Simulation summary

formula & space group & case & method & result \\
\hline
Ti$_2$VTaSe$_8$ & P-1 & - & rVV10 & magnetic moment 0.1 Bohr magnetons per atom \\
ZrCdSi$_2$O$_7$ & C2 & ε = -4.5% along [100], all other strain components zero & GW (G₀W₀@HSE06) & calculated minimum vertical band gap 6.772 eV \\